Simulation summary

| Formula | Symmetry | Case | Method | Remark | Result |
|---|---|---|---|---|---|
| KSr2Cr4P4 | C2/m | - | r²SCAN+rVV10 | - | volume per atom 22 Å³/atom |
| Zr₂TaRe₃ (101̄7) surface | R3̄m | - | DFT-r2SCAN | - | workfunction 3.7 eV |
| KAu (potassium auride) | Pm3̄m | - | r²SCAN+rVV10 | with spin-orbit coupling | energy above the convex hull of competing phases 66 meV per atom |
| Rb₃BiSe₃ | R3m | - | r²SCAN+rVV10 | - | bulk modulus B_0 15 GPa |
| Ca₃VAs₃ (001) surface | Pnma | - | DFT-r2SCAN | on (001), N next to Ca, H to As and Ca | r2SCAN activation energy for dissociation of adsorbed NH₃ 0.76 eV; r²SCAN transition state energy for dissociative chemisorption of NH₃ -0.12 eV |
| Si₂P₃H | Cc | - | DFT-HSE06 | - | calculated direct band gap 2.13 eV |
| NiPd5 | P4/mmm | - | DFT-r2SCAN | - | volume per atom 14 Å³/atom |
| SrEr₂Te₄ | R3̄m | - | DFT-HSE06 | 4f levels left out | calculated band gap 1.7 eV |
| ErScNi (120) surface | Pmc2₁ | NM calculation | DFT-r2SCAN | - | workfunction 3.2 eV |
| La₃Sb₂Se₃ | P2₁/m | - | DFT-r2SCAN | - | formation energy per atom -1.8 eV atom⁻¹ |
| Ti₅PtB₈ | Pmmm | - | DFT-r2SCAN | - | shear modulus 213 GPa; E-modulus 498 GPa |
| SrCa₃Cu₄N₄ | P4̄m2 | - | DFT-r2SCAN | - | total magnetic moment per atom 0.0 μB per atom |